Computed values

When CuAlS2 (I-42d) is measured, the band gap is 3.49 eV (chalcopyrite, 300 K, direct, electroreflectance). chalcopyrite copper aluminium disulphide (space group I$\bar{4}$2d) was studied in HSE06, where its calculated min. direct gap equals 3.122 eV.

Within r2SCAN, HfTaAl$_2$ (space group P4/mmm) is found to have an atomic volume of 18 A^3/atom.